Computed values

Q: What does DD-PBE0 on HSE06 geometries give for the C_O-Vac_O complex in monoclinic ZrO₂ (charge -1, spin 1/2, on the O site with 4 Zr at a mean 2.21 Å and the O site with 3 Zr at a mean 2.09 Å, about C1 symmetry, nucleus: Zr with 6 O at 2.04 to 2.28 Å, with the most spin) (remark: not checked against measurements)?
A: The ⁹¹Zr nuclear quadrupole coupling constant (NQCC) is -50.1 MHz.

Q: What does HSE06 give for the Vac_O-Vac_O complex in ZrHfO₄ (Pc) (polar orthorhombic phase, Hf and Zr in alternate (001) planes, charge -1, spin 1/2, on the O site with 2 Hf and 2 Zr at a mean 2.19 Å and the O site with 2 Hf and 2 Zr at a mean 2.19 Å, about C1 symmetry, nucleus: Zr with 6 O at 2.09 to 2.33 Å, 3.44 Å from the atom with the most spin) (remark: not checked against measurements; this charge is never the stable one)?
A: The ⁹¹Zr nuclear quadrupole coupling constant (NQCC) is -21.5 MHz and the EFG asymmetry parameter η is 0.36.